ordered CoGe0.25Si0.75 (space group R3) (at p = 4.5 GPa) was studied in PET-OMAD-S (machine-learned potential) (remark: without LO-TO splitting), where its top zone-centre optical mode equals 434 cm^-1.
AlGaInAs3 (space group Pmm2) (+0.75% [001] uniaxial strain) was studied in GGA-PBEsol, where its average electron effective mass equals 0.04 m0.
Within WC, MnSe2O6 (space group P21/c) is found to have a theoretical band gap of 1.3 eV.
Within r2SCAN meta-GGA, ordered YSc1.5In0.5N3 (space group P3m1) (remark: doubtful: it includes the strain energy of another functional's geometry) is found to have a ΔEf of -1.7 eV atom⁻¹.